First-principles data

monoclinic SnSi6C3Ge4 (#8), +1.5% uniaxial strain along [100], other dimensions held by DFT (PBEsol) -> mean density of states in a window of roughly ±0.4 eV centred on E_F 0.189 states/eV per atom
trigonal ordered Ta0.5Nb0.5N (#164) by DFT (LDA) -> mean density of states in a window of roughly ±0.4 eV centred on E_F 0.279 states/eV per atom